Simulation summary

r²SCAN+rVV10 predicts that Zn2NiRe2TeO14 (space group P-31c) has a density of 6.06 g/cm³, an energy above competing phases of 11 meV/atom and a cohesive energy of 4.82 eV/atom.
r²SCAN+U gives CoCs$_{2}$Te$_{3}$O$_{12}$ (space group R$\bar{3}$m) a density of 5.88 g/cm³ and an energy above competing phases of -24 meV/atom.
rev-vdW-DF2 predicts that MgSnS3 (space group Cmc21) has a density of 3.41 g/cm³ and an energy above competing phases of 54 meV/atom.
DFT-r2SCAN gives ZnHf$_{3}$C$_{2}$ (space group P6$_{3}$/mmc) a density of 11.47 g/cm³, an energy above competing phases of 52 meV/atom, a cohesive energy of 6.76 eV/atom and a states at Fermi level of 0.27 per eV per atom.
DFT-r2SCAN predicts that IrRh$_{5}$Co$_{6}$Ta$_{4}$ (space group I$\bar{4}$m2) has a density of 13.79 g/cm³, an energy above competing phases of 39 meV/atom, a cohesive energy of 6.26 eV/atom and a states at Fermi level of 0.59 per eV per atom.
r²SCAN+D4 predicts that Bi$_{2}$Au$_{4}$Sb$_{3}$ (space group P6$_{3}$/mmc) has a density of 11.67 g/cm³, an energy above competing phases of 40 meV/atom and a states at Fermi level of 0.44 per eV per atom.
DFT-r2SCAN gives Co$_{5}$Si (space group P6$_{3}$/mmc) a density of 8.43 g/cm³, an energy above competing phases of 75 meV/atom, a cohesive energy of 4.80 eV/atom and a states at Fermi level of 0.78 per eV per atom.
r²SCAN+rVV10 gives Hf$_{3}$ScCsN$_{5}$ (space group R3m) a density of 9.58 g/cm³, an energy above competing phases of 37 meV/atom, a cohesive energy of 6.69 eV/atom and a states at Fermi level of 0.13 per eV per atom.
DFT-r2SCAN gives TiMo2Au (space group P4/nmm) a density of 11.29 g/cm³, an energy above competing phases of 2 meV/atom, a cohesive energy of 5.09 eV/atom and a states at Fermi level of 0.37 per eV per atom.
r²SCAN+U+rVV10 gives Ti$_{15}$PdLa$_{16}$Tl$_{16}$O$_{64}$ (space group P4mm) a density of 7.31 g/cm³ and an energy above competing phases of 42 meV/atom.
DFT (LDA) predicts that SnPbYGe (space group Cmcm) has a density of 8.37 g/cm³, an energy above competing phases of 81 meV/atom and a states at Fermi level of 0.42 per eV per atom.
r²SCAN+rVV10 predicts that Na4W11Si18 (space group I4/mmm) has a density of 8.46 g/cm³, an energy above competing phases of 66 meV/atom, a cohesive energy of 5.77 eV/atom and a states at Fermi level of 0.21 per eV per atom.